Calculated properties

| Compound | Symmetry | Case | Theory | Remark | Result |
|---|---|---|---|---|---|
| breyite (CaSiO3) | - | - | HSE06 | - | calculated minimum direct band gap 6.59 eV |
| Al2SiTe | C2/m | no spin | r2SCAN | - | E_f -0.20 eV per atom |
| Fe2Ni3 | C2/m | - | r2SCAN | - | bulk elastic modulus 200 GPa |
| CrO(PO4) | P4/n | - | r²SCAN+U+rVV10 | - | net magnetization 0.14 Bohr magnetons per atom |
| ScHf5N6 | C2/m | - | r2SCAN | - | net magnetization 0.00 Bohr magnetons per atom |
| HfOsGe | P-62m | (20-21) surface plane | r2SCAN | - | WF 4.33 eV |
| Ir2GaB2 | Cmmm | no spin | r2SCAN | - | calculated bandgap 0.00 eV |
| Ruddlesden-Popper Ba2ZrS4 | - | - | r2SCAN | - | calculated bandgap 0.92 eV |
| CsAsF6 | R-3 | - | AFQMC on cohesion (with the RPA's size correction) | - | AFQMC cohesive energy 3.76 eV per atom; relative correlation contribution to the cohesive energy 39 % |
| full-Heusler Co2ZrSn | - | (210) surface plane | r2SCAN | - | WF 3.88 eV |
| MnNi3 | I4/mmm | - | r2SCAN | - | modulus of elasticity in shear 97 GPa; Young's modulus (Y) 248 GPa |
| TaRu3 | P-6m2 | - | r²SCAN+DMFT at 600 K with a fixed double counting | - | proportion of states on the magnetic ions at the poorer edge of the DMFT band gap, defined as 0 if the gap is absent or set by a broad band 0.00 % |
| Ni6AlSi | P4/mmm | - | r²SCAN+DMFT at 600 K with a fixed double counting, paramagnetic | - | PM-state E_gap (DMFT) 0.0 eV; DMFT quasiparticle mass enhancement m*/m_b 1.47; largest unscreened (instantaneous) local moment along one axis within DMFT 0.98 μB; largest long-time local moment (z component, paramagnetic DMFT) 0.10 μB |
| AcFe2H6 | P6/mmm | (20-23) surface | r2SCAN | - | surface energy σ 1.05 J/m2 |
| Mn8Ge | I4/mmm | - | r2SCAN | - | ρ 6.60 g/cc; ΔE vs. competing phases 31 meV/atom; cohesive energy per atom 3.34 eV per atom; Fermi-level density of states 0.56 per eV per atom |
| BaBi2O6 | P-31m | (2-1-12) surface | r²SCAN+rVV10 | may be polar | surface energy σ 0.98 J/m2 |
| Ca3Bi2O | Cmcm | - | HSE06 with spin-orbit coupling | - | calculated bandgap 0.00 eV |
| MgMn2 | P63/mmc | - | r2SCAN | - | modulus of elasticity in shear 50 GPa; Young's modulus (Y) 114 GPa |
| Na3BrCl2 | P-3m1 | - | r2SCAN | - | ρ 2.60 g/cc; ΔE vs. competing phases 6 meV/atom; cohesive energy per atom 3.19 eV per atom |
| CrTa2S6 | P-31m | (10-12) surface plane | r2SCAN | - | surface energy σ 0.37 J/m2 |
| Na2C2O4 | P21/c | (001) surface | r2SCAN | - | surface energy σ 0.32 J/m2 |
| pyrochlore Lu2V2O7 | Fd-3m | - | derived from the RPA on the spins' coupling (on r²SCAN+U's orbitals) | too small to rank the orders | E_FM − E_AFM for the lowest antiparallel configuration (RPA) -3.6 meV per magnetic atom |
| LiLaO2 | P21/c | - | r2SCAN | - | net magnetization 0.00 Bohr magnetons per atom |
| rutile RhO2 | - | - | r2SCAN | the magnetic order is undecided | site magnetic moment (max.) 0.32 μB; saturation magnetisation μ_0M_s 0.26 T; absolute value of the spin polarization at E_F 21 %; energy change from FM to the most stable non-FM ordering 0.0 meV per magnetic atom |